Simulation summary

With r2SCAN-D4/SMD//B3LYP-D4 with no outer waters, we obtain for the aqueous conversion of [Sb(C2O4)(OH)(H2O)] (distorted seesaw, singlet, ligand bound by 2 carboxyl O) to [Sb(C2O4)(OH)(H2O)2] (square pyramidal, singlet, ligand bound by 2 carboxyl O) (balanced by liquid water; ligand, in any protonation state: oxalate) (remark: not checked against measurements) a standard Gibbs energy change at 25 °C of 3.9 kJ/mol.
Calculations on the aqueous conversion of [Co(C2H6O7P2)(H2O)4]⁺ (octahedral, singlet, ligand bound by 2 phosphoryl O, protonated at alcohol O and phosphoryl O ×2) to [Co(C2H6O7P2)(H2O)5]⁺ (octahedral, singlet, ligand bound by 1 phosphoryl O, protonated at alcohol O and phosphoryl O ×2) (balanced by liquid water; ligand, in any protonation state: 1-hydroxyethane-1,1-diphosphonate) with LC-ωPBE-D3(BJ)/SMD//B3LYP-D4 with no outer waters (remark: not checked against measurements) yield a standard Gibbs energy change at 25 °C of 32.0 kJ/mol.
With r2SCAN-D4/SMD//B3LYP-D4 with no outer waters, we obtain for the aqueous conversion of [Pb(NH3)2(H2O)2]²⁺ (distorted seesaw, singlet) to [Pb(NH3)2(H2O)]²⁺ (trigonal pyramidal, singlet) (reaction balanced with liquid water) (remark: not checked against measurements) a standard Gibbs energy change at 25 °C of 5.0 kJ/mol.
With PBE0-D3(BJ)/SMD//B3LYP-D4 with no outer waters, we obtain for the aqueous conversion of [FeCl3(H2O)2]⁻ (trigonal bipyramidal, quintet) to [FeCl3(H2O)3]⁻ (octahedral, quintet) (balanced by liquid water) (remark: not checked against measurements) a standard Gibbs energy change at 25 °C of 24.2 kJ/mol.
With ωB97M-V/SMD//B3LYP-D4 with 12 explicit outer waters and a learned potential's vibrations, we obtain for the aqueous conversion of [Cu(C4H5NO4)(H2O)]⁻ (T-shaped, singlet, ligand bound by 1 amine N and 1 carboxyl O) to [Cu(C4H5NO4)]⁻ (T-shaped, singlet, ligand bound by 1 amine N and 2 carboxyl O) (balanced by liquid water; ligand, in any protonation state: iminodiacetate) (remark: not checked against measurements; unsure by about 10 kJ/mol) a standard Gibbs energy change at 25 °C of 34.0 kJ/mol.
With PBE0-D3(BJ)/SMD//B3LYP-D4 with no outer waters, we obtain for the aqueous conversion of [Fe(NH2OH)2(H2O)4]³⁺ (octahedral, sextet, ligand bound by 2 O on N, protonated at amine N ×2) to [Fe(NH2OH)2(H2O)5]³⁺ (capped octahedral, sextet, ligand bound by 2 O on N, protonated at amine N ×2) (balanced by liquid water; ligand, in any protonation state: hydroxylamine) (remark: not checked against measurements) a standard Gibbs energy change at 25 °C of 41.7 kJ/mol.
Calculations on the aqueous conversion of [MoO2F3(H2O)]⁻ (distorted octahedral, singlet) to [MoO2F3]⁻ (trigonal bipyramidal, singlet) (balanced by liquid water) with r2SCAN-D4/SMD//B3LYP-D4 with no outer waters (remark: not checked against measurements) yield a standard Gibbs energy change at 25 °C of -2.8 kJ/mol.
Calculations on the aqueous conversion of [Pb(C2H4O7P2)(H2O)]²⁻ (seesaw, singlet, ligand bound by 3 phosphoryl O, protonated at alcohol O) to [Pb(C2H4O7P2)(H2O)3]²⁻ (square pyramidal, singlet, ligand bound by 2 phosphoryl O, protonated at alcohol O) (balanced by liquid water; ligand, in any protonation state: 1-hydroxyethane-1,1-diphosphonate) with ωB97M-V/SMD//B3LYP-D4 with 12 explicit outer waters and a learned potential's vibrations (remark: not checked against measurements; unsure by about 10 kJ/mol) yield a standard Gibbs energy change at 25 °C of 4.0 kJ/mol.
With r2SCAN-D4/SMD//B3LYP-D4 with no outer waters, we obtain for the aqueous conversion of [Zn(NCS)(H2O)5]⁺ (octahedral, singlet, ligand bound by 1 N) to [Zn(NCS)(H2O)3]⁺ (tetrahedral, singlet, ligand bound by 1 N) (balanced by liquid water; ligand, in any protonation state: thiocyanate) (remark: not checked against measurements) a standard Gibbs energy change at 25 °C of 17.1 kJ/mol.
With LC-ωPBE-D3(BJ)/SMD//B3LYP-D4 with no outer waters, we obtain for the aqueous conversion of [ReOF5(H2O)] (pentagonal bipyramidal, singlet) to [ReOF5] (octahedral, singlet) (reaction balanced with liquid water) (remark: not checked against measurements) a standard Gibbs energy change at 25 °C of -13.4 kJ/mol.
With PBE0-D3(BJ)/SMD//B3LYP-D4 with no outer waters, we obtain for the aqueous conversion of [Ba(OH)2(H2O)5] (distorted capped trigonal prismatic, singlet) to [Ba(OH)2(H2O)3] (trigonal bipyramidal, singlet) (balanced by liquid water) (remark: not checked against measurements) a standard Gibbs energy change at 25 °C of 12.5 kJ/mol.
Calculations on the aqueous conversion of [Nb(C4H4O6)(OH)3(H2O)] (distorted octahedral, singlet, ligand bound by 1 alcohol O and 1 carboxyl O, protonated at alcohol O and carboxyl O) to [NbO(C4H4O6)(OH)(H2O)2] (octahedral, singlet, ligand bound by 1 alcohol O and 1 carboxyl O, protonated at alcohol O and carboxyl O) (balanced by liquid water; ligand, in any protonation state: L-tartrate) with ωB97M-V/SMD//B3LYP-D4 with no outer waters (remark: not checked against measurements) yield a standard Gibbs energy change at 25 °C of 6.8 kJ/mol.